Calculated properties

- interstitial H2 molecule in InGaZnO4 (amorphous, low density, 4.75 g/cm³), averaged over sites lining the voids: DFT-r2SCAN (remark: a learned potential made the glass; not checked against measurements) lowest single-hop barrier for H2 dissociation into a metal-bound H and a hydroxyl in charge state 0 0.35 eV